L11 PtCu in R-3m, +4.5% biaxial strain in the (11-20) plane | optB88-vdW (remark: without LO-TO splitting) | maximum zone-center phonon frequency (no LO-TO splitting) 185 cm⁻¹
In1 S3 Sc1 in P21/m, uniaxially strained by -0.75% along [010] | HSE06+D3 | computed minimum direct band gap 2.965 eV | ΔE vs. the undeformed cell 0.423 meV/atom | uniaxial tensile stress (negative in compression) -0.648 GPa
Al1 Ga1 Hg1 S2 Se1 Te1 in P1 | DFT (r2SCAN) | mass per unit volume 5.148 g/cc | mean nearest-neighbour distance 2.388 Å | lattice parameter a 5.761 Å | cell length b 5.949 Å | lattice parameter c 6.605 Å | mean bond length at the S site for 3-fold coordination 2.404 Å
Na4AuBr2Cl in P2/m | RS-DDH | computed E_gap 3.83 eV
Ag2 Au3 in C2/m, under 4 GPa pressure | EAM (force field) | lowest q = 0 optical phonon frequency ν_opt (minus sign if imaginary) 67.95 cm⁻¹
Ru2 Ti1 V1 in P4/mmm | AM05 | computed E_gap 0.00 eV
Ba1 Ga1 Si1 Zn2 in I4mm | TM (remark: doubtful: the cell isn't fully relaxed) | average volume per atom 20.3 A^3/atom
Al2 La2 Sc1 in Cmmm | hybrid DFT (HSE06) | mean density of states in a window of roughly ±0.2 eV centred on EF 0.648 states/eV per atom
Ga2 S2 Te1 in I41md, uniaxially strained by +3% along [100] | PET-OMAD-S (machine-learned potential) | ΔE vs. the undeformed cell 4.099 meV/atom | uniaxial tensile stress (negative in compression) 1.328 GPa
As1 Ge2 P2 Sb1 Zn2 in P1, (001) in-plane biaxial strain of +2.4% | MACE-MPA-0+D3(BJ) (machine-learned potential) | lowest q = 0 optical phonon frequency ν_opt (minus sign if imaginary) 67.52 cm⁻¹
Au4 Fr4 S1 Se3 in Imm2 | DFT (r2SCAN) | mean bond length at the S site for 2-fold coordination 2.320 Å
AlVW in P3m1 | MACE-MPA-0 (machine-learned potential) | bulk elastic modulus 218 GPa
Cd4 Mg2 S1 Se4 Te1 in C2/m | DFT (r2SCAN) (remark: doubtful: the gap is so narrow that the bands may be crossed or inverted) | computed E_gap 0.07 eV
Pt2 S4 Se1 Ta1 Te1 in Cm | HSE06+D3(BJ) | ΔEf -0.59 eV/atom
As1 La1 Ru2 Si1 in I4mm | r2SCAN+SOC | ΔEf -0.95 eV/atom
F5 Mo1 Na2 in P4/mmm | hybrid DFT (HSE06) (remark: not the ground state) | lowest q = 0 optical phonon frequency ν_opt (minus sign if imaginary) -133.0 cm⁻¹